DFT results

With RPBE//rev-vdW-DF2, we obtain for Cu(CH3C(O)CHC(CH2)O)(acac) adsorbed on Al-terminated θ-CuAl2(001) (acac: acetylacetonate) (remark: the same calculation in rev-vdW-DF2 missed its lab check; the surface itself rearranges; a bond is so stretched that an adsorbate may be little more than its pieces) a formation energy relative to Cu(s), CH4(g), H2O(g) and H2(g) of 10.86 eV.

Calculations on Al(CH3CH(CH2)CH3)(acac) adsorbed on Al/Ir-terminated IrAl(110) (acac: acetylacetonate) with rev-vdW-DF2 (remark: this method missed its lab check) yield a formation energy relative to Al(s), CH4(g), H2O(g) and H2(g) of 3.48 eV.

Calculations on interstitial H near the interface of HfO2 on In-terminated InP(001) (0.1 Å into the amorphous HfO2 from interface 2, the lower cation-terminated (001) face of InP against HfO2, bonded to 1 O at charge +1, bonded to 1 O at charge -1, Fermi level at the VBM of InP, against H2 molecules) with r2SCAN meta-GGA (remark: one site in one model; not checked against measurements) yield a ΔEf, charge state +1 of -1.21 eV.

Calculations on CH2CHC adsorbed on (10-11)-oriented ε-TaN terminated by nitrogen atoms with r²SCAN+rVV10//rev-vdW-DF2 (remark: the same calculation in rev-vdW-DF2 missed its lab check) yield a ΔE_form (ref. CH4(g) and H2(g)) of 2.17 eV.

Calculations on adsorbed CHC on Rh(111) with preadsorbed N at 4.0 atoms/nm² (supercell area of 1.01 nm²) with RPBE//rev-vdW-DF2 (remark: the same calculation in rev-vdW-DF2 missed its lab check on clean surfaces) yield a ΔE_form (ref. CH4(g) and H2(g)) of 3.56 eV and a coverage-induced change in adsorption energy from the clean surface (positive if weaker) of 0.36 eV.

Calculations on CHCHC(C)O on Mo(321) with rev-vdW-DF2 (remark: this method missed its lab check) yield a formation energy relative to CH4(g), H2O(g) and H2(g) of 2.38 eV.

With HSE06 hybrid DFT, we obtain for interstitial O in amorphous In-Ga-Zn-O with an In:Ga:Zn atomic ratio of 10:1:1 (at a site where it rests at charge 0 as a peroxide ion, with O bonded to In at 2.28 Å, In at 2.28 Å, and O bonded to Ga at 1.92 Å, In at 2.23 Å, In at 2.60 Å, Fermi level at the conduction band minimum, against ½O2) (remark: a learned potential made the glass; not checked against measurements, and a related check on crystals missed; one site in one model; includes a lasting rearrangement of the glass) a ΔEf (charge -2) of -0.23 eV.

With RPBE//rev-vdW-DF2, we obtain for flake-C10 adsorbed on Ru(10-15) (flake-C10: two fused rings of six bare carbon atoms) (remark: the same calculation in rev-vdW-DF2 missed its lab check) a ΔE_form (ref. CH4(g) and H2(g)) of 18.30 eV.